We ran TM on the tetragonal PtK$_{2}$H$_{4}$ (100) surface [P4$_{2}$/mnm] (film thickness 8.3 Å) (remark: doubtful: it includes the strain energy of another functional's geometry) and found that its surface energy is 0.27 J/m^2.
When the orthorhombic NiHf$_{2}$C (001) surface [Cmcm] (film thickness 6.7 Å) is calculated with BLYP (remark: doubtful: it includes the strain energy of another functional's geometry), the surface energy is 2.09 J/m^2.
When the cubic IrTi$_{3}$ (110) surface [Fm$\bar{3}$m] (film thickness 4.4 Å) is calculated with r2SCAN meta-GGA, the surface energy is 2.04 J/m^2.
When the trigonal ScCsGeBr$_{6}$ (11$\bar{2}$0) surface [P312] (film thickness 7.0 Å) is calculated with DFT (PBEsol), the surface energy is 0.11 J/m^2.
When the orthorhombic Au$_{4}$Si (110) surface [C222$_{1}$] (film thickness 14.0 Å) is calculated with r²SCAN+SOC (remark: doubtful: it includes the strain energy of another functional's geometry), the surface energy is 0.91 J/m^2.
We ran r2SCAN meta-GGA on the tetragonal Sn$_{6}$InRh$_{4}$ (100) surface [I$\bar{4}$2m] (film thickness 10.3 Å) and found that its surface energy is 1.29 J/m^2.
We ran r2SCAN meta-GGA on the orthorhombic Sn$_{4}$AuSb$_{3}$ (010) surface [Pmn2$_{1}$] (film thickness 8.0 Å) and found that its surface energy is 0.35 J/m^2.
We ran r2SCAN meta-GGA on the (11-20) surface of MgTi2C [R3m] (9.2 Å film) and found that its surface energy is 2.14 J/m^2.
When the hexagonal Ti$_{3}$Hf$_{3}$Ge$_{2}$Si (10$\bar{1}$0) surface [P$\bar{6}$2m] (film thickness 6.0 Å) is calculated with HSE06 hybrid DFT (remark: doubtful: it includes the strain energy of another functional's geometry), the surface energy is 2.44 J/m^2.
We ran DFT (PBEsol) on the tetragonal Ru$_{2}$CaAs$_{2}$ (100) surface [I4/mmm] (film thickness 6.2 Å) and found that its surface energy is 1.65 J/m^2.
When the hexagonal Zn$_{3}$Ni$_{2}$PtZr$_{3}$ (10$\bar{1}$0) surface [P$\bar{6}$2m] (film thickness 6.0 Å) is calculated with HSE06 hybrid DFT (remark: doubtful: it includes the strain energy of another functional's geometry), the surface energy is 2.15 J/m^2.
When the (101) surface of rutile VO2 [P42/mnm] (9.5 Å film) is calculated with r2SCAN meta-GGA, the surface energy is 0.97 J/m^2.